1. Ca2PdP3 [Fmmm]: r2SCAN volume-normalised absorption cross-section of a small spherical particle in water over 400–700 nm 10 μm²/μm³, volume-normalised absorption cross-section of a small spherical particle in water over 700–1350 nm 6.5 μm²/μm³
2. BaGa2H2 [P-3m1]: r2SCAN volume-normalised absorption cross-section of a small spherical particle in water over 400–700 nm 10 μm²/μm³, volume-normalised absorption cross-section of a small spherical particle in water over 700–1350 nm 2.9 μm²/μm³
3. LaMgGa2Al2 [P-3m1]: r2SCAN volume-normalised absorption cross-section of a small spherical particle in water over 400–700 nm 13 μm²/μm³, volume-normalised absorption cross-section of a small spherical particle in water over 700–1350 nm 3.7 μm²/μm³
4. Sr2PdZnAl6 [R-3]: r2SCAN volume-normalised absorption cross-section of a small spherical particle in water over 400–700 nm 13 μm²/μm³, volume-normalised absorption cross-section of a small spherical particle in water over 700–1350 nm 4.1 μm²/μm³